Computed values

At the GFN1-xTB (tight binding) level, hexagonal-diamond Ge (space group P6$_3$/mmc) shows a lowest optical phonon at the zone centre (negative if imaginary) of 48.44 cm⁻¹. At the HSE06@PBE level, a sheet of Ge2SSe (+2% biaxial strain in its plane) shows a computed smallest direct gap of 2.237 eV. At the LDA level, GaAlB2N4 (space group Cm) (-3% biaxial strain in the (100) plane, other dimensions held) shows an electron effective mass of 0.55 electron masses. At the r2SCAN level, trigonal SnSi$_2$ (space group P3m1) (remark: doubtful) shows a density of states within about 0.4 eV of the Fermi level of 0.120 states/eV per atom. According to PBE, TaSi5C6 (space group P3m1) (+2% biaxial strain in the (0001) plane) has a density of states within about 0.4 eV of the Fermi level of 0.171 states/eV per atom and a mean in-plane stress, positive in tension of 9.604 GPa. At the r2SCAN level, monoclinic Ag$_2$In$_3$ (space group C2/m) (at 2 GPa) shows a computed band gap of 0.00 eV. According to PBEsol, CaPd2As2 (space group I4/mmm) (+2% biaxial strain in the (001) plane) has a density of states within about 0.2 eV of the Fermi level of 0.365 states/eV per atom, an energy relative to the unstrained cell of 4.618 meV/atom and a mean in-plane stress, positive in tension of 1.943 GPa. At the PBEsol level, orthorhombic Pt$_3$NiSi$_4$ (space group Cmc2$_1$) (-3% biaxial strain in the (001) plane, other dimensions held) (remark: doubtful) shows an energy relative to the unstrained cell of 38.97 meV/atom. At the PBE level, a sheet of MoTe4Br (+1% uniaxial strain in its plane, at right angles to a shortest lattice vector) shows an ionization energy of 4.92 eV. At the PBE level, monoclinic LaPb$_2$TaO$_6$ (space group C2/m) (-2.4% biaxial strain in the (001) plane) shows an electron effective mass of 0.37 electron masses. At the LDA level, 2H-YCuO$_2$ (at 12 GPa) shows a volume of 13.6 Å³ per atom. At the PET-OMat-S (machine-learned potential) level, rock-salt HfN (space group Fm-3m) (-0.5% biaxial strain in the (001) plane) shows a lowest optical phonon at the zone centre (negative if imaginary) of 468.2 cm⁻¹. At the AM05 level, cubic Mn$_3$InC (space group Pm$\bar{3}$m) (no spin) shows a density of states within about 0.4 eV of the Fermi level of 1.656 states/eV per atom and an energy relative to the ferromagnetic start of 162.8 meV per Mn atom. According to PBE, FeCo3 (space group P-3m1) (P-3m1 order with 25% unlike pairs) has a density of states within about 0.4 eV of the Fermi level of 1.076 states/eV per atom, a spin polarisation near the Fermi level of -58.11 %, a largest spin moment on one atom of 2.486 μB and an energy relative to the P-6m2 order of -1.500 meV/atom. According to PBEsol, CuNi3 (space group Pm-3m) has a mean Fermi velocity of 2.673 10⁵ m/s, a shear modulus (Hill average) of 91.22 GPa, a Young's modulus (Hill average) of 239.2 GPa, an elastic constant C11 of 280.4 GPa, an elastic constant C12 of 176.3 GPa and an elastic constant C44 of 132.8 GPa. At the PET-OMAD-S (machine-learned potential) level, monoclinic SnGe$_6$SeTe$_6$ (space group Cm) shows a formation energy of -0.14 eV per atom.